HSE06 gives cubic AlP(110) deposited on cubic GaP(110) a valence offset (film less substrate) of -0.58 eV. Experimentally, the interface of AlP with GaP (zincblende) has a valence band offset of 0.55 eV (GaP's edge is the higher).

r2SCAN+rVV10 with dielectric-dependent hybrid r2SCAN band edges predicts that tetragonal AlInAs$_{2}$(100) [zincblende (110)] deposited on cubic CuI(110) (remark: not checked against measurements) has a valence offset (film less substrate) of 0.30 eV and a conduction offset (film less substrate) of -1.05 eV.

r2SCAN+rVV10 with dielectric-dependent hybrid r2SCAN band edges predicts that tetragonal CdSiAs$_{2}$(101) deposited on tetragonal AgInS$_{2}$(101), fit 2 (remark: this method missed its lab check) has a valence offset (film less substrate) of 0.47 eV and a conduction offset (film less substrate) of 0.25 eV.

r2SCAN+rVV10 with HSE06 band edges predicts that hexagonal CdSe(10$\bar{1}$0) deposited on trigonal BaMg$_{2}$Sb$_{2}$(0001) has a valence offset (film less substrate) of -0.73 eV and a conduction offset (film less substrate) of -0.44 eV.

r2SCAN+rVV10 with dielectric-dependent hybrid r2SCAN band edges predicts that chalcopyrite AgGaTe$_{2}$(110) deposited on chalcopyrite CuAlTe$_{2}$(110) (remark: not checked against measurements) has a valence offset (film less substrate) of 0.07 eV and a conduction offset (film less substrate) of -1.01 eV.

r2SCAN+rVV10 with HSE06 band edges gives hexagonal MoSe$_{2}$(0001) deposited on cubic SnF$_{3}$(110) a valence offset (film less substrate) of 2.55 eV and a conduction offset (film less substrate) of -0.02 eV.

r2SCAN+rVV10 with HSE06 band edges gives I-42d CuInTe2(110) on I-42d CuBSe2(110) a valence offset (film less substrate) of 0.79 eV and a conduction offset (film less substrate) of -0.72 eV.

r2SCAN+rVV10 with HSE06 band edges predicts that tetragonal CdSnAs$_{2}$(100) deposited on zinc-blende AlSb(100), fit 2 (remark: not checked against measurements) has a valence offset (film less substrate) of 0.01 eV and a conduction offset (film less substrate) of -1.35 eV.

r2SCAN+rVV10 with HSE06 band edges gives hexagonal WSe$_{2}$(0001) deposited on cubic MgAl$_{2}$O$_{4}$(111) a valence offset (film less substrate) of 0.50 eV and a conduction offset (film less substrate) of -5.36 eV.

r2SCAN+rVV10 with HSE06 band edges gives β-Mg$_{2}$V$_{2}$O$_{7}$(001) deposited on β-Lu$_{2}$Si$_{2}$O$_{7}$(110) a valence offset (film less substrate) of 0.24 eV and a conduction offset (film less substrate) of -2.26 eV.

r2SCAN+rVV10 gives cubic CdSe(110) deposited on tetragonal CuGaTe$_{2}$(110) a valence offset (film less substrate) of -1.25 eV.

r2SCAN+rVV10 with HSE06 band edges gives Fm-3m MgO(100) on R-3m GeSb2Te4(0001) a valence offset (film less substrate) of -1.73 eV.

r2SCAN+rVV10 gives F-43m CdS(110) on P-4m2 InGaP2(112) [zincblende (110)], fit 2 (remark: not checked against measurements) a valence offset (film less substrate) of -0.86 eV and a conduction offset (film less substrate) of -0.73 eV.

r2SCAN+rVV10 with HSE06 band edges predicts that hexagonal InGaO$_{3}$(10$\bar{1}$2) deposited on cubic YN(100) has a valence offset (film less substrate) of -2.14 eV and a conduction offset (film less substrate) of 0.09 eV.

HSE06 gives tetragonal ZnSnP$_{2}$(110) deposited on tetragonal AlInAs$_{2}$(100) [zincblende (110)] (remark: not checked against measurements) a valence offset (film less substrate) of -0.20 eV and a conduction offset (film less substrate) of 0.11 eV.

r2SCAN+rVV10 with HSE06 band edges gives tetragonal InGaAs$_{2}$(112) [zincblende (110)] deposited on rhombohedral Sr$_{2}$NBr(10$\bar{1}$4) a valence offset (film less substrate) of 0.71 eV and a conduction offset (film less substrate) of -1.61 eV.

r2SCAN+rVV10 with HSE06 band edges gives cubic ZnS(110) deposited on orthorhombic AlInN$_{2}$(100) [wurtzite (11-20)] a valence offset (film less substrate) of 0.10 eV and a conduction offset (film less substrate) of 0.99 eV.

r2SCAN+rVV10 with HSE06 band edges gives hexagonal AlN(11$\bar{2}$0) deposited on orthorhombic FeP$_{2}$(010) a valence offset (film less substrate) of -1.64 eV and a conduction offset (film less substrate) of 2.39 eV.

r2SCAN+rVV10 with HSE06 band edges predicts that cubic ZnSe(110) deposited on tetragonal AgIn$_{5}$Se$_{8}$(001) has a valence offset (film less substrate) of -0.48 eV and a conduction offset (film less substrate) of 0.68 eV.

r2SCAN+rVV10 with HSE06 band edges predicts that orthorhombic Bi$_{2}$TeO$_{6}$(010) deposited on tetragonal Sr$_{2}$ZnN$_{2}$(001) has a valence offset (film less substrate) of -2.11 eV and a conduction offset (film less substrate) of -0.77 eV.

r2SCAN+rVV10 with HSE06 band edges gives orthorhombic Sr$_{2}$Sn(001) deposited on cubic Si(100) a valence offset (film less substrate) of 0.63 eV and a conduction offset (film less substrate) of 0.05 eV.

r2SCAN+rVV10 with HSE06 band edges predicts that tetragonal ZnSiAs$_{2}$(100) deposited on tetragonal InGaP$_{2}$(001) [zincblende (100)], fit 4 (remark: not checked against measurements) has a valence offset (film less substrate) of 0.27 eV and a conduction offset (film less substrate) of 0.18 eV.

r2SCAN+rVV10 with HSE06 band edges gives cubic InAs(100) deposited on tetragonal SrS$_{2}$(001) a valence offset (film less substrate) of 0.28 eV and a conduction offset (film less substrate) of -1.80 eV.

r2SCAN+rVV10 with HSE06 band edges predicts that Pnma YCuS2(100) on Cmcm CaPtO3(011) has a valence offset (film less substrate) of 1.18 eV and a conduction offset (film less substrate) of 0.72 eV.

r2SCAN+rVV10 with HSE06 band edges gives cubic GaP(100) deposited on cubic SrTe(100) a valence offset (film less substrate) of 0.45 eV and a conduction offset (film less substrate) of 0.47 eV.

r2SCAN+rVV10 with HSE06 band edges gives hexagonal WSe$_{2}$(0001) deposited on foordite SnNb$_{2}$O$_{6}$(100) a valence offset (film less substrate) of 0.56 eV and a conduction offset (film less substrate) of -0.51 eV.

r2SCAN+rVV10 with HSE06 band edges predicts that cubic ZnS(110) deposited on rhombohedral LaAlO$_{3}$(10$\bar{1}$4) has a valence offset (film less substrate) of 1.94 eV and a conduction offset (film less substrate) of 0.10 eV.

r2SCAN+rVV10 with HSE06 band edges gives monoclinic Cu$_{2}$SiSe$_{3}$(010) deposited on cubic ScNiBi(110) a valence offset (film less substrate) of -0.80 eV and a conduction offset (film less substrate) of 0.41 eV.

r2SCAN+rVV10 with HSE06 band edges gives tetragonal Cu$_{2}$HgGeS$_{4}$(110) deposited on cubic SiC$_{2}$N$_{4}$(110) a valence offset (film less substrate) of 2.79 eV and a conduction offset (film less substrate) of -1.69 eV.

r2SCAN+rVV10 with HSE06 band edges predicts that chalcopyrite MgGeAs$_{2}$(110) deposited on rhombohedral TlSbTe$_{2}$(10$\bar{1}$1) has a valence offset (film less substrate) of -0.28 eV.

r2SCAN+rVV10 with HSE06 band edges predicts that cubic AlP(100) deposited on monoclinic AlNbO$_{4}$(001) has a valence offset (film less substrate) of 3.61 eV and a conduction offset (film less substrate) of 0.76 eV.

r2SCAN+rVV10 with HSE06 band edges predicts that tetragonal CsN$_{3}$(112) deposited on monoclinic Li$_{3}$TaO$_{4}$(001) has a valence offset (film less substrate) of 0.61 eV and a conduction offset (film less substrate) of -0.15 eV.